Calculated properties

- Ag_Mo point defect in suspended monolayer 2H-MoS<sub>2</sub>: dielectric-dependent range-separated hybrid r2SCAN (remark: such values missed their lab check) donor level (1+/0) above E<sub>v</sub> 0.78 eV, donor level (1+/0) below E<sub>c</sub> 1.97 eV, Fermi-level position of the +1/0 charge-state transition, with the vacuum level as zero -5.88 eV, acceptor level (0/1-) above E<sub>v</sub> 1.74 eV, acceptor level (0/1-) below E<sub>c</sub> 1.01 eV, Fermi-level position of the 0/-1 charge-state transition, with the vacuum level as zero -4.92 eV
- Al<sub>7</sub>ScN<sub>8</sub> [Cm], Sc-site Re, an ordered alloy: DFT-HSE06 (remark: spin-orbit coupling matters here, and is left out; less sure for a partly filled d or f shell; the carriers may be the host's own; a charge may not be stable; the host's gap may be too narrow) transition level (4+/3+) above E<sub>v</sub> 0.36 eV, transition level (4+/3+) below E<sub>c</sub> 5.01 eV
- F_Se point defect in suspended monolayer 2H-WSe<sub>2</sub>: r2SCAN+rVV10 (remark: such values missed their lab check) donor level (1+/0) above E<sub>v</sub> 0.78 eV, donor level (1+/0) below E<sub>c</sub> 0.92 eV, Fermi-level position of the +1/0 charge-state transition, with the vacuum level as zero -4.56 eV, acceptor level (0/1-) above E<sub>v</sub> 1.72 eV, acceptor level (0/1-) below E<sub>c</sub> -0.02 eV, Fermi-level position of the 0/-1 charge-state transition, with the vacuum level as zero -3.62 eV
- 4H-carborundum, Fe interstitial defect, in its lowest form at each charge: DD-r2SCAN (remark: not checked against measurements) donor level (1+/0) above E<sub>v</sub> 2.06 eV, pressure coefficient of ε(+1/0) − E<sub>V</sub> 2 meV/GPa, d[E<sub>C</sub> − ε(+1/0)]/dP 1 meV/GPa
- diamond-cubic germanium [Fd-3m], substitutional Ag, net spin 1 μB at charge 0 and 2 μB at charge -1: DD-r2SCAN (remark: the spin is unsure) acceptor level (0/1-) above E<sub>v</sub> 0.24 eV, acceptor level (0/1-) below E<sub>c</sub> 0.46 eV [experiment: Ge (Fd-3m): defect level above the valence band = 0.116 eV (for Ag, acceptor, 0/- transition, substitutional, DLTS), defect level below the conduction band = 0.28 eV (for Ag, acceptor)]
- α-tin(II) oxide, Sn-site P: DD-RSH-CAM + a hydrogenic model with r2SCAN's band mass (remark: an unsure finite-size correction; the host's gap may be too wide; this method missed its lab check) donor level (1+/0) above E<sub>v</sub> 0.49 eV, donor level (1+/0) below E<sub>c</sub> 0.01 eV
- diamond cubic elemental silicon [Fd-3m], substitutional Au neighboring a F interstitial defect, net spin 2 μB at charge 0 and 1 μB at charge -1: HISS (remark: it has rearranged away from the named sites; the spin is unsure; this method missed its lab check) acceptor level (0/1-) above E<sub>v</sub> 1.08 eV, acceptor level (0/1-) below E<sub>c</sub> 0.35 eV
- α-quartz silicon(IV) oxide [P3<sub>2</sub>21], Si-site Mg neighboring a H interstitial defect, net spin 1 μB at charge -2 and 0 μB at charge -3: DFT-HSE06 (remark: one charge is never the lowest (negative U); the pair isn't bound at some charges; an unsure charge correction) triple acceptor level (2-/3-) above E<sub>v</sub> 6.17 eV, triple acceptor level (2-/3-) below E<sub>c</sub> 1.65 eV